DFT-r2SCAN predicts that the (10-11) surface of LuTaP2 [P63/mmc] has a surface energy per unit area of 1.75 J m⁻².
DFT-r2SCAN predicts that a (151)-oriented surface of scandium nickel borocarbide (ScNi₂B₂C) [Cmcm] (spin-unpolarized) has a surface energy per unit area of 1.84 J m⁻².